Within r2SCAN, orthorhombic RbAlF4 (rubidium tetrafluoroaluminate) in #59 is found to have a bulk over shear modulus of 1.44, a longitudinal sound speed of 5.03 km/s, a transverse sound speed of 3.02 km/s, a mean sound speed of 3.34 km/s, a Debye temperature of 416 K and a minimum lattice thermal conductivity of 1.1 W/(m K).
Within r²SCAN+rVV10, tetragonal Ca1 Cl5 Rb2 Tl1 in #123 is found to have a volume of 34 Å³ per atom.
tetragonal Au2 Ba1 Sn1 Zn1 in #119 was studied in r2SCAN, where its shear modulus equals 18.5 GPa, its Young's modulus equals 50.8 GPa, its Poisson ratio equals 0.37, its density equals 9.63 g/cm³, its hydrostatic bulk modulus equals 65.5 GPa and its universal anisotropy index equals 2.2.
Within r2SCAN, rhombohedral Au15 La2 Sn2 in #166 is found to have a states at the Fermi level per eV per atom of its element (La 5d) of 1.04, a states at the Fermi level per eV per atom of its element (La 4f) of 0.10, a states at the Fermi level per eV per atom of its element (Au 5d) of 0.12, a states at the Fermi level per eV per atom of its element (Sn 5s) of 0.043 and a states at the Fermi level per eV per atom of its element (Sn 5p) of 0.47.